| Compound | Case | Theory | Remark | Segregation energy from a substitutional site in bulk CuAl2 (negative if bound) (most stable site) [eV] |
|---|---|---|---|---|
| Ta on an Al site at the Σ5 (310)[001] symmetric tilt grain boundary of θ-phase CuAl₂ | one solute atom per 0.91 nm² | RPBE | not checked against measurements | -0.30 |